At the optB88-vdW//rev-vdW-DF2 level, the reaction Mo((CH3)3CN)(N(CH3)2)* → Mo((CH3)3CN)* + N(CH3)2* on Si-terminated Mo3Si(110) (remark: this method puts whole depositions too far uphill) shows a reaction energy with each species adsorbed separately of 0.40 eV.